{"formula": "Sr2BiSbO2Te3", "sg": "Cm", "xc": "HSE12s", "calculated band gap [eV]": 1.0}
{"formula": "Pb2HfO4", "sg": "I4/mmm", "case": "on the lattice of Ba2HfO4", "xc": "DFT-LDA", "calculated band gap [eV]": 1.7}
{"formula": "Al5GaP5As", "sg": "Pmm2", "xc": "HSE06 hybrid DFT", "calculated band gap [eV]": 2.1}
{"formula": "C4H20B4F2N2O6", "sg": "P-1", "case": "at 3 GPa", "xc": "HISS+SOC", "calculated band gap [eV]": 5.7}
{"formula": "CaCd2S3", "sg": "C2/m", "xc": "HSE12", "calculated band gap [eV]": 2.9}
{"formula": "C14H4S12", "sg": "P-1", "xc": "N12-SX", "calculated band gap [eV]": 2.1}
{"formula": "Ni3ZnO7", "sg": "R-3", "case": "+1% biaxial strain in the (0001) plane", "xc": "HSE06 hybrid DFT", "calculated band gap [eV]": 2.6}
{"formula": "manganese sulphate (MnSO4)", "sg": "C2/c", "xc": "HSE06 hybrid DFT", "remark": "not the ground state", "calculated band gap [eV]": 4.6}
{"formula": "Mn2Ge", "sg": "P6_3/mmc", "case": "spins ferromagnetic", "xc": "HSE12s", "calculated band gap [eV]": 0.0}
{"formula": "ordered WTe1.75S0.25", "sg": "Pm", "case": "+1.5% biaxial strain in the (001) plane", "xc": "r2SCAN+rVV10", "calculated band gap [eV]": 0.0}
{"formula": "carbon ditelluride (CTe2)", "sg": "Pbcn", "xc": "HSEsol", "calculated band gap [eV]": 1.5}
{"formula": "NiAgAl2", "sg": "Imm2", "xc": "MS-PBEl", "calculated band gap [eV]": 0.0}